Simulation summary

Q: What does DFT (r2SCAN) give for N substituting for O in a sheet of CrOCl (12.5% N)?
A: The vertical height h between the lowest and highest atoms is 5.054 Å, the average distance from the impurity site to the 4 nearest atoms is 1.967 Å and the change in the in-plane area per atom is 0.423 %.

Q: What does DFT (r2SCAN) give for a neutral missing Sn atom in a sheet of InSnSe3 (30-atom simulation cell)?
A: The vertical height h between the lowest and highest atoms is 3.742 Å, the average outward breathing displacement of the defect's nearest neighbours is -0.555 Å and the maximum atomic displacement in the host lattice is 1.304 Å.

Q: What does hybrid DFT (HSE06) give for a neutral missing O atom in a sheet of H3OBr (35-atom simulation cell)?
A: The vertical height h between the lowest and highest atoms is 1.033 Å, the average outward breathing displacement of the defect's nearest neighbours is -0.236 Å and the maximum atomic displacement in the host lattice is 0.574 Å.

Q: What does hybrid DFT (HSE06) give for a neutral Mg-on-Cl antisite (next to 2 Mg and 1 Mn) in a sheet of Mg2MnCl6 (27-atom simulation cell)?
A: The vertical height h between the lowest and highest atoms is 4.188 Å, the average outward breathing displacement of the defect's nearest neighbours is -0.088 Å and the maximum atomic displacement in the host lattice is 0.292 Å.

Task: estimate the hybrid DFT (HSE06) result for a neutral Te-on-Se antisite (site 2 of 2) in a sheet of ReSeTe (36-atom simulation cell).
Answer: vertical height h between the lowest and highest atoms 3.759 Å, average outward breathing displacement of the defect's nearest neighbours 0.003 Å and maximum atomic displacement in the host lattice 0.043 Å

Task: estimate the hybrid DFT (HSE06) result for a Te substitutional on S (site 1 of 3) in a sheet of Pt2S3Se (5.56% Te doping).
Answer: vertical height h between the lowest and highest atoms 2.907 Å, average distance from the impurity site to the 3 nearest atoms 2.614 Å and change in the in-plane area per atom 1.059 %

Q: What does DFT (r2SCAN) give for a neutral missing F atom (site 2 of 3) in a sheet of MgV2O2F8 (26-atom simulation cell)?
A: The vertical height h between the lowest and highest atoms is 6.254 Å, the average outward breathing displacement of the defect's nearest neighbours is 0.092 Å and the maximum atomic displacement in the host lattice is 1.022 Å.

Task: estimate the DFT (PBEsol) result for a neutral Te vacancy (site 7 of 9) in a sheet of Hf4ZrSTe9 (30-atom cell).
Answer: vertical height h between the lowest and highest atoms 4.097 Å, average outward breathing displacement of the defect's nearest neighbours 0.379 Å and maximum atomic displacement in the host lattice 0.424 Å

Task: estimate the r2SCAN+D3(BJ) result for a sheet of V2CrS6 [C2/m] (2 layers).
Answer: vertical height h between the lowest and highest atoms 8.823 Å and mean layer spacing 5.874 Å

Task: estimate the DFT (r2SCAN) result for a neutral missing Ga atom (next to 1 Ga and 3 S) in a sheet of Ga2TeS (48-atom simulation cell).
Answer: vertical height h between the lowest and highest atoms 4.790 Å, average outward breathing displacement of the defect's nearest neighbours 0.298 Å and maximum atomic displacement in the host lattice 0.710 Å

Task: estimate the DFT (r2SCAN) result for a neutral missing Sn atom in a sheet of Sn3S4Se2 (36-atom simulation cell).
Answer: vertical height h between the lowest and highest atoms 3.990 Å, average outward breathing displacement of the defect's nearest neighbours -0.261 Å and maximum atomic displacement in the host lattice 0.789 Å

Q: What does r2SCAN+rVV10 give for an isolated sheet of CoC4N2H4Cl2 [Cmmm, orthorhombic] (1-layer)?
A: The vertical height h between the lowest and highest atoms is 4.122 Å, the unit-cell edge length a is 3.494 Å and the lattice constant b is 6.990 Å.